First-principles data

At the DFT-PBEsol level, a neutral vacant nitrogen site (next to 6 Zr) in Zr2TiN3 in P-3m1, trigonal (simulation box of 24 atoms) shows a mean outward shift of the defect site's first shell of neighbours of 0.037 Å and a largest shift of a host atom of 0.037 Å.

At the DFT-PBEsol level, a neutral vacant germanium site in Pb2GeS4 in P21/c, monoclinic (simulation box of 28 atoms) shows a mean outward shift of the defect site's first shell of neighbours of -0.437 Å and a largest shift of a host atom of 1.619 Å.

At the DFT-PBEsol level, a neutral vacant rubidium site in cubic perovskite rubidium trifluorocadmate (simulation box of 40 atoms) shows a mean outward shift of the defect site's first shell of neighbours of 0.161 Å and a largest shift of a host atom of 0.161 Å.

According to DFT-PBEsol, a neutral indium-on-tin antisite in In2CdSnO4 in Pmm2, orthorhombic (simulation box of 32 atoms) has a mean outward shift of the defect site's first shell of neighbours of 0.049 Å and a largest shift of a host atom of 0.061 Å.

At the DFT-PBEsol level, a neutral vacant germanium site in tetragonal germanium disulphide in I-42d, tetragonal (simulation box of 30 atoms) shows a mean outward shift of the defect site's first shell of neighbours of -0.634 Å and a largest shift of a host atom of 0.962 Å.

According to DFT-PBE, a neutral magnesium-on-gold antisite in Mg2AuCu3 in R-3m, rhombohedral (biaxial ε∥ = -0.75% in (0001) ({111} in cubic indices), 24 atoms/cell) has a mean outward shift of the defect site's first shell of neighbours of 0.021 Å and a largest shift of a host atom of 0.087 Å.

According to DFT-PBE, a neutral phosphorus-on-gallium antisite in InGaAlP3 in P3m1, trigonal (simulation box of 24 atoms) has a mean outward shift of the defect site's first shell of neighbours of -0.023 Å and a largest shift of a host atom of 0.173 Å.

According to rev-vdW-DF2, a neutral vacant tungsten site in TaWTe4 in P-6m2, hexagonal (simulation box of 24 atoms) has a mean outward shift of the defect site's first shell of neighbours of -0.064 Å and a largest shift of a host atom of 0.151 Å.